At the SG4 level, a neutral missing strontium atom (v_{Sr}) (14-fold site) in Sr5Ga5Bi in P-6m2, No. 187 (33-atom cell, from the pure elements) (remark: doubtful: it includes the strain energy of another functional's geometry) shows a formation energy E_f of 0.9 eV.
At the AM05 level, a neutral interstitial hydrogen atom (H_{i}) in Pd2P in P31m, No. 157 (27-atom cell, P-rich) (remark: doubtful: it includes the strain energy of another functional's geometry) shows a formation energy E_f of 0.7 eV.
At the GGA-PBEsol level, a neutral missing selenium atom (v_{Se}) in Sc10As3Se3 in P-62m, No. 189 (32-atom cell, from the pure elements) shows a formation energy E_f of 4.5 eV.
According to r2SCAN+D3(BJ), a neutral Se vacancy (site 2 of 5) in Ta2Sn3Se10 in P-1 (30-atom cell, from the pure elements) has a formation energy E_f of 2.1 eV.
According to PBEsol+D3, a neutral Cu interstitial in GaAl2P2As in Cm (36-atom cell, from the pure elements) (remark: doubtful: it includes the strain energy of another functional's geometry) has a formation energy E_f of 2.0 eV.
At the r²SCAN level, neutral interstitial aluminum (Al_{i}) in LaCu4Al8 in Immm, No. 71 (26-atom cell, from the pure elements) (remark: doubtful: a label or description may not fit the structure that was computed) shows a formation energy E_f of 2.8 eV.
According to SevenNet-l3i5 (machine-learned potential), a neutral gallium-on-aluminum antisite (Ga_{Al}) in Hf2Ga2Al in Fdd2, No. 43 (30-atom cell, from the pure elements) has a formation energy E_f of 0.1 eV.
According to HSE, a neutral missing arsenic atom (v_{As}) in HfNi2As2 in P-3m1, No. 164 (30-atom cell, from the pure elements) (remark: doubtful: it includes the strain energy of another functional's geometry) has a formation energy E_f of 3.8 eV.
At the GGA-PBEsol level, a neutral interstitial hydrogen atom (H_{i}) in TlMnSbI6 in P312, No. 149 (27-atom cell, from the pure elements) shows a formation energy E_f of 0.9 eV.
At the GGA-PBEsol level, a neutral aluminum-on-arsenic antisite (Al_{As}) in Ga4AlP4As in I-4m2, No. 119 (50-atom cell, from the pure elements) shows a formation energy E_f of 2.9 eV.
According to r²SCAN, a neutral missing silicon atom (v_{Si}) in Hf4SiN2 in Cmcm, No. 63 (42-atom cell, from the pure elements) has a formation energy E_f of 2.1 eV.
According to MACE-MPA-0+D3(BJ) (machine-learned potential), a neutral missing sulfur atom (v_{S}) (site 6 of 7) in Mo4S7Te in P3m1, No. 156 (36-atom cell, from the pure elements) has a formation energy E_f of 3.0 eV.